formula & space group & system & method & calculated band gap [eV] & experimental value \\
\hline
BiSeCl (bismuth selenochloride) & #62 & - & optB88-vdW & 1.55 & - \\
ZrHf₂Sr₃O₉ & #123 & ε_biax = -3% in the (001) plane & HSE06@PBE & 5.38 & - \\
ordered Mg₀.₅Zn₀.₅Te₀.₂₅Se₀.₇₅ & #42 & - & PBE+D3(BJ) & 1.70 & - \\
Ga3Al3P2As4 & P3m1 & +2.25% shear strain between [1-100] and [0001] & PBE & 1.10 & - \\
ZrSiC₂ & #156 & uniaxial [1-100] strain of +2% & PBE & 0.81 & - \\
SiO₂ (silicon dioxide) & #9 & uniaxial [100] strain of -4.5% & LDA & 5.41 & unstrained SiO2 (phase not stated): band gap 9.0 eV (300 K) \\
VGaRb₄F₁₂ & #164 & uniaxial [0001] strain of +3% & PBE & 1.23 & - \\
Cd3ZnTe4 & P3m1 & - & HSE06@PBE & 1.32 & - \\
Pd2NiGa & Pmm2 & - & LDA & 0.00 & - \\
ZnSiN₂ (zinc silicon nitride) & #160 & ε_biax = +0.5% in the (0001) plane & PBEsol & 0.66 & - \\
ordered ZnS₀.₅Se₀.₅ & #160 & - & PBE & 1.54 & - \\
GaCo₃NbTa & #187 & uniaxial [0001] strain of -2.4% & PBE & 0.00 & - \\